crystal & symmetry & system & theory & remark & result \\
\hline
Al$_3$Ru$_2$ & I4/mmm & tungsten on the ruthenium site (WRu) & r2SCAN meta-GGA & - & QTAIM atomic charge q(W) -1.37 e; local magnetic moment on W 0.45 μB; relaxation volume 5.9 Å^3; minimum W-Ru distance 2.45 Å; minimum W-Al distance 2.68 Å \\
MgO & - & nitrogen on the oxygen site (NO), spin state with total moment 2 μB for defect charge +1 and 1 μB for defect charge 0 & HISS & from an extrapolated curve; such barriers missed their lab check, and real ones can be far lower & classical hole trapping barrier from configuration-coordinate potential energy curves, defect charge 0 before capture 0.03 eV \\
pristine hexagonal La$_2$O$_3$(0001) & - & band of the C-H stretch of CH3 bonded to N (the 3rd highest in wavenumber of 3 such; one mode per cell) at the reacting site after the step SiMe3(NMe2) → SiMe3* + NMe2*, 1.2 nm² surface cell & DFT (PBEsol) & not checked against measurements; the product may have lower forms; rough, from few k-points & integrated IR absorption intensity per cell, summed over both in-plane polarisations 290 km/mol \\
V_Si(H)_2 complex in the near-interface region of Si$_2$N$_2$O on Si(001) & - & in the silicon, 3.5 Å away from interface 1 & HISS & one site in one model; a broken-symmetry spin state; an unsure charge correction; not checked against measurements & E(products) − E(reactants) for passivation by atom exchange with molecular H$_2$, with ε$_F$ at silicon midgap -3.13 eV \\
Mn substituting for Si at the Σ5 (310)[001] symmetric tilt grain boundary of fluorite CoSi$_2$ & - & 1.12 solute atoms/nm² & PBEsol + Landauer transport & the same calculation in r2SCAN missed its lab check on pure metals' clean boundaries; a lower structure may exist; what a magnetic solute adds depends strongly on the functional; may not be converged & spin-up specific resistance 4.93 fΩ m²; spin-resolved specific resistance (spin down) 4.94 fΩ m² \\
N at the Σ17 (530)[001] STGB in bcc W & - & one solute per 0.88 nm² of boundary area & r2SCAN meta-GGA & not checked against measurements & E(solute at its most stable site on either fracture surface) − E(solute on an interstitial site in bulk W) -3.87 eV \\
Ti & P63/mmc & free-standing 0.47 nm diameter [2-1-10] nanowire, 3 atoms per repeat, 300 K, current along the wire & r2SCAN meta-GGA & not checked against measurements; magnetic here, unlike the bulk, perhaps spuriously; another spin state competes & ballistic conductance 3.00 G₀; Sharvin conductance per unit cross section G$_{Sh}$/A 1.31 ×10¹⁵ S/m²; per-area ballistic conductance ratio (G/A)/(G/A)_bulk 2.15; (σ/τ)/(σ/τ)_bulk at equal constant τ 3.16; majority-spin fraction of the ballistic conductance 50 % \\
a shorted capacitor of polar (Pca21) Hf0.5Zr0.5O2 (111) between Ru(0001) electrodes & - & 6 cation planes thick, ordered alloy, hcp Ru strained to fit the film, abrupt single-domain model, polarization counted from cubic fluorite, with In in place of all the outermost cations and 1/2 O removed for each outermost cation at its top interface, polarized away from the top interface & r2SCAN+rVV10 & not checked against measurements & E$_⊥$ in the film (normal to the film plane, negative if opposing P) -4.5 MV/cm \\
bulk diffusion of Ti in Ir & - & - & r2SCAN meta-GGA & this method missed its lab check & diffusion barrier of the Ti_IrV_Ir pair 2.86 eV \\
antipolar Pbca phase of HfO$_2$ with Nd substituted on 6.25% of the cation sites and 1.56% of the O sites vacant for charge compensation & - & film constrained in plane to the (001) net of the polar phase, biaxially strained by -2%, own lowest-energy orientation, alloy modeled by one Hf$_{30}$Nd$_2$O$_{63}$ SQS & HSE06 on r2SCAN+rVV10 geometries & not checked against measurements; 4f levels left out & HOMO offset relative to the polar Pca2_1 film, with levels aligned at the anions -0.12 eV; CBM relative to the polar Pca21 film's CBM, anion-aligned 0.02 eV \\
an As dangling bond (backed by one Al, one Ga and one In) near the interface of Al2O3 on As-terminated In0.5Ga0.5As(001) & - & 1.0 Å into the In0.5Ga0.5As from interface 2, the lower As-terminated (001) face of In0.5Ga0.5As against Al2O3, total charge 0, reaction: As-H + HCl → As-Cl + H2 & HISS & one path at one site in one model; an end point may not be fully relaxed; not checked against measurements & relative energy of the initial configuration (zero: neutral passivated defect alone + gaseous HCl) 1.53 eV; reaction energy for infinitely separated reactants and products 0.43 eV \\
AlSb (F-43m) with Be on 3.12% of the Al sites (5.4×10²⁰ cm⁻³) & - & periodic array of neutral dopants, at the undoped r2SCAN+rVV10 lattice, no spin-orbit coupling & r2SCAN meta-GGA & the same calculation in HSE06 missed its lab check & theoretical hole-induced band gap change in the pristine host (jellium model, equal carrier density) 0.017 eV; optical mass of the pristine host at the same hole density with compensating jellium 0.419 m_e; unscreened free-carrier plasma energy of the dopant-free host under p-type jellium doping to the same carrier concentration 1.33 eV \\
a-Ga-Zn-O (cation ratio Ga:Zn = 1:5) & - & Zn atom (bonded to 3 O at 1.88 to 1.90 Å), sample 4, generated by quenching, no defect introduced & r2SCAN with semicore states & such values missed their lab check; a learned potential made the glass & C_Q (e²qQ/h) of ⁶⁷Zn 59.1 MHz \\
Si(100)-(2×1), with one F on each dimer atom & - & N atom (in C2H6N; bonded to 2 C, and to Si of the surface) of reacted ZrCp(NMe2)3 (split into C9H17FN2Zr (with F from the slab, on F) and C2H6N (on Si)), coverage 0.85 per nm² & PBEsol ΔSCF on r2SCAN+rVV10 geometries & its lab check passed, but had no case like this; other products may be lower & N 1s core ionization energy (relative to the vacuum level of the surface with no adsorbate, calibrated using one experimental peak) 404.11 eV \\
amorphous oxide with a metal composition of In:Ga:Zn = 3:1:1 & - & metal atom (of those within 4 Å) whose 1s level changes most at an O vacancy (charge +2) & LAK on r2SCAN geometries & such values missed their lab check, which had only other elements; a learned potential made the glass; some sites aren't minima in HSE06; some sites include a lasting rearrangement of the glass & average absolute ¹¹⁵In quadrupole coupling constant C_Q over 23 sites occupied by In 288 MHz; min abs(C_Q) for ¹¹⁵In over 23 sites where that atom is In 115 MHz; unsigned quadrupolar coupling C_Q of the ¹¹⁵In nucleus, greatest value among 23 sites where the species is In 634 MHz; ¹¹⁵In NQCC (C_Q) magnitude scatter (1σ, N = 23 In sites) 117 MHz; average magnitude of C_Q = e²qQ/h for ¹¹⁵In over the 8 sites with In–O coordination number 4 344 MHz; average magnitude of C_Q = e²qQ/h for ¹¹⁵In over the 14 sites with In–O coordination number 5 265 MHz \\
MoO$_2$(OH)-OMoO$_2$OH (MoO$_3$ cluster model) + F⁻ at TS1 of aqueous Mo-O bond cleavage & - & 6 further explicit waters, etchant at 1 mol/L, a path on which the metal first binds the new group; at this point: Mo-F forms and H transfer & ωB97M-V/SMD//B3LYP-D4 & - & Wiberg index of the scissile Mo–O bond to the leaving group 0.78; charge of the central Mo in Knizia's intrinsic atomic orbital scheme 1.94 e; charge of the departing O atom in the intrinsic atomic orbital basis -0.83 e; Wiberg bond index of the forming Mo–F bond 0.14 \\